Computed values

formula  symmetry  method  result
C$_7$H$_5$CuN$_5$O$_3$  P$\bar{1}$, no. 2  HSE06  max abs(m) in Cu atomic spheres 0.76 μB
K$_2$Co$_3$V$_2$O$_8$(OH)$_2$  C2/m, no. 12  HSE06  max abs(m) in Co atomic spheres 2.61 μB
Nb2Te3S  P3m1  HSE06  max abs(m) in Nb atomic spheres 0.66 μB
CaCrSiO$_5$  C2/c, no. 15  HSE06  max abs(m) in Cr atomic spheres 1.69 μB; max abs(m) in O atomic spheres 0.13 μB
InCr$_2$VO$_6$  R3, no. 146  HSE06  max abs(m) in Cr atomic spheres 2.46 μB; max abs(m) in V atomic spheres 1.55 μB
Sr$_2$PaH$_8$  Immm, no. 71  HSE06  max abs(m) in Pa atomic spheres 0.77 μB
Ca2TiMoO6  P21/c  HSE06  max abs(m) in Mo atomic spheres 1.03 μB
TlNiRhCl6  P312  HSE06  max abs(m) in Ni atomic spheres 1.69 μB
Li2MnSiO4  Pnma  HSE06  max abs(m) in Mn atomic spheres 4.09 μB
Tl2Ni2O5  P4/mmm  HSE06  max abs(m) in Ni atomic spheres 1.35 μB; max abs(m) in O atomic spheres 0.23 μB
KPb$_2$IrO$_6$  Pnnm, no. 58  HSE06  max abs(m) in Ir atomic spheres 0.69 μB; max abs(m) in O atomic spheres 0.11 μB
Tl$_2$CoF$_4$  C2/m, no. 12  HSE06  max abs(m) in Co atomic spheres 2.63 μB